First-principles data

V_O defect in the vicinity of the interface between Al2O3 and the Ga-terminated (001) surface of GaAs, 4.7 Å into the amorphous Al2O3 from interface 2, the lower cation-terminated (001) face of GaAs against Al2O3, at a site bonded to 4 Al | HSE06 (remark: one site in one model; a metastable level; this method missed its lab check) | transition level above valence band of GaAs (+1/0): 0.93 eV | transition level below conduction band of GaAs (+1/0): 0.32 eV | transition level above valence band of amorphous Al2O3 (+1/0): 3.67 eV | transition level below conduction band of amorphous Al2O3 (+1/0): 1.77 eV